First-principles data

Task: estimate the DSH result for C5H10CdN4O4S2 [#19] (at 2 GPa).
Answer: theoretical E_g (direct) 6.848 eV